First-principles data

Compound	Case	Functional	Remark	O K-edge absorption onset at a cross section of 0.25 Mb [eV]	Center of gravity of the O K-edge absorption from 528 to 548 eV [eV]	O K-edge NEXAFS peak position (1st of 3) [eV]	Energy position of oxygen K-edge XANES peak 2 of 3 [eV]	E_peak (O K-edge absorption, peak 3 of 3) [eV]
low-density a-InGaZnO₄ model with ρ = 5.24 g·cm⁻³	O atom (neighbours Ga at 1.81 Å (which has 4 O), Zn at 1.90 Å (4 O), Zn at 1.95 Å (4 O)), quenched sample no. 6, free of defects, convolved with a 1 eV broadening function, energies calibrated on the observed peak of ZnO	r2SCAN with half a core hole	such values missed their lab check; a learned potential made the glass	532.30	539.16	535.7	539.7	542.1